- inward migration of nitrogen at the stepped (101̄5) surface of ruthenium, N at 1.0 at./nm², from its strongest binding site on the surface to its strongest within 2.15 Å below it: rev-vdW-DF2 (remark: this method missed its lab check) overall energy barrier without zero-point correction 1.68 eV, zero-point energy (ZPE) contribution to the activation barrier -0.01 eV, rate prefactor ν at 300 °C 7e+12 s⁻¹
- amorphous Al₂O₃ (7.2 F nm⁻²), ligand transfer F* + Zn(C2H5)2 → C2H5* + ZnF(C2H5), which hands C2H5 to a top Al atom (originally bonded to 2 O and 2 F), periodic surface cell, 1.11 nm² in area: RPBE//r2SCAN+rVV10 (remark: r2SCAN+rVV10 missed its lab check on barriers; a more strongly bound state lies off this path; one patch of a glass that a learned potential made; the surface is metastable, as it has a lower form) max_(i<j) (E_j − E_i) along the reaction path, including desorption 0.70 eV